Calculated properties

Compound & Space group & Theory & Density of states within about 0.2 eV of the Fermi level [states/eV per atom] \\
\hline
TiZnB & P-3m1 & r²SCAN+rVV10 & 0.320 \\